Simulation summary

r²SCAN run on rhodium (Fm3̄m) finished: lattice parameter along the a axis = 3.801 Å; vs experiment: a = 3.8 Å (cubic close packed, electrolytically deposited)
GGA-PBEsol run on Hf₀.₅Zr₀.₅O₂ in the polar orthorhombic phase (space group Pca2_1, No. 29) with uncompensated V_O on 1.56% of O sites, stress-free, one quasi-random Hf16Zr16O63 cell (remark: not checked against measurements) finished: unit-cell edge length a = 5.241 Å, b-axis lattice constant = 5.034 Å, cell length c = 5.047 Å
HSE run on Mg-Si co-doped wurtzite Al₀.₇₅Sc₀.₂₅N with 4.17% Mg and 4.17% Si on the cation sites, stress-free, one quasi-random Al32Sc12Si2Mg2N48 cell (remark: not checked against measurements) finished: unit-cell edge length a = 3.225 Å, cell length c = 4.995 Å
r²SCAN run on CuS2 (Pa-3) finished: lattice parameter along the a axis = 5.784 Å; vs experiment: a = 5.79 Å (pyrite, synthesized under high pressure)
r²SCAN run on Mg-Mo co-doped wurtzite AlN with 6.25% Mg and 2.08% Mo on the cation sites, stress-free, one quasi-random Al44Mg3MoN48 cell (remark: not checked against measurements) finished: unit-cell edge length a = 3.133 Å, cell length c = 4.993 Å
GGA-PBEsol run on w-Al₀.₆₇Sc₀.₃₃N:(Zn,O) with Zn substituting 4.17% of cations and O substituting 4.17% of anions, stress-free, one quasi-random Al30Sc16Zn2N46O2 cell (remark: not checked against measurements) finished: unit-cell edge length a = 3.283 Å, cell length c = 4.934 Å
LDA run on perovskite SrTiO3, (001) film at +0.5% biaxial strain, space group Ima2, pseudocubic axes a ≤ b (remark: not checked against measurements; its symmetry isn't settled) finished: unit-cell edge length a = 3.873 Å, b-axis length = 3.873 Å, unit-cell dimension c = 3.837 Å, volume per formula unit = 57.55 Å³, mean octahedron–anion–octahedron bond angle = 170.2 deg
GGA-PBEsol run on polar o-Hf₀.₅Zr₀.₅O₂ with 6.25% of the cations replaced by Al and 1.56% of the O sites left vacant as compensation, (111) film at -1% biaxial strain, one quasi-random Hf15Zr15Al2O63 cell (remark: not checked against measurements) finished: unit-cell edge length a = 5.209 Å, b-axis lattice constant = 5.008 Å, cell length c = 5.022 Å